Q: What does TASK on r2SCAN geometries give for the P63mc phase of ZnO incorporating 1.2×10²¹ Mo atoms per cm³ in place of 2.78% of its Zn atoms (periodic impurity array (q = 0), undoped r2SCAN latt. params., site sym. 3m, w/o SOC) (remark: not checked against measurements; the mass is rough, as the band is strongly mixed; dopant states pin the Fermi level, so the carrier count is an estimate)?
A: The band velocity relative to the undoped band's (corrected for the array's band folding, conduction band, at the level that 2 electrons per dopant would reach) is 0.87.